Simulation summary

cubic Ti3AuH3 (Pm-3n), W substituting for Ti, 1/12 substitution | GGA-PBEsol | density of states within about 0.4 eV of the Fermi level 0.583 states/eV per atom
Sc3ZrGe2C2 (P3m1) | r2SCAN+SOC | density of states within about 0.4 eV of the Fermi level 0.260 states/eV per atom